Simulation summary

* monoclinic CuLa4Pt3 (Pm, No. 6): DFT (r2SCAN) colour parameter L* 73, color coordinate a* 0.00, color parameter b* 5, C*ab 5
* trigonal ordered Ba0.5Sr0.5CaIn (P-3m1, No. 164): DFT (r2SCAN) ⟨q_Bader⟩(Ba) 1.03 e, ⟨q_Bader⟩(Sr) 1.17 e, ⟨q_Bader⟩(Ca) 1.23 e, ⟨q_Bader⟩(In) -2.33 e